At the RPBE level, Hf₂SSe₂Te (P3m1) (remark: doubtful) shows an electronic density of states near the Fermi level (within about 0.4 eV) of 0.156 states/eV per atom.
At the AM05 level, a calcium atom occupying a scandium lattice site in wolframite-type scandium orthotantalate (P2/c) (site fraction 1/4) (remark: doubtful: it includes the strain energy of another functional's geometry) shows a ΔE_sub of 3.9 eV.
According to DFT-PBEsol, TiFe3N (Pm-3m) (remark: doubtful) has a net magnetic moment μ of 0.2 μB per atom.
At the DFT-PBEsol level, the neutral hydrogen interstitial in Na₂Si₂Se₅ (Cmcm) (36-atom host supercell) shows a theoretical max. energy gap near EF of 2.281 eV and a theoretical energy separation between the highest filled and lowest empty states of 0.000 eV.
According to DFT-PBEsol, a (1 0 0)-oriented surface of Ti₂Mo₂CN (I4̄m2) (thickness t = 4.2 Å) has a work function Φ of 4.0 eV.
According to DFT-PBEsol, a neutral gallium vacancy in Cu₂GaAlO₄ (P3̄m1) (32-atom host supercell) (remark: doubtful) has a total magnetic moment per cell of 3 μB and a maximum site-projected spin moment of 0.232 μB.
At the DFT-PBE level, CoNiGe₂ (Pmc2₁) shows a unit-cell edge length a of 3.423 angstrom, a b-axis lattice constant of 5.944 angstrom, a unit cell dimension c of 5.307 angstrom, a mass density of 8.087 g/cm3, a nearest-neighbor distance averaged over all atoms of 2.344 angstrom and a shortest nearest-neighbor distance of 2.339 angstrom.
According to DFT (r2SCAN), NaLiTa2O6 (R3) (remark: doubtful) has a conduction-band effective mass of 2.47 m0.